Simulation summary

hexagonal boron nitride containing substitutional carbon at B(0,0), B(1,2), N(1,1) and N(1,2), oxygen at N(-1,1) and beryllium at B(-1,1) under a strain of (+1%, +1%) by ΔSCF with r2SCAN => triplet above the ground state 1.51 eV